Calculated properties

Task: estimate the HSE03 result for Ba2SrReO6(010) (space group C2/m, No. 12) (t_film = 8.9 Å).
Answer: calculated band gap 0.00 eV